DFT results

Within r²SCAN, rhombohedral C1 N1 Ru1 Ti1 [R3m] is found to have a DOS near E<sub>F</sub> (about ±0.2 eV) of 0.596 states/eV per atom and a mean Fermi speed of 2.717 10⁵ m/s.

Within LDA, orthorhombic C1 N1 Rb1 [Pmmn] (remark: without LO-TO splitting) is found to have a highest phonon wavenumber at q = 0 (without LO–TO splitting) of 2124 cm^-1.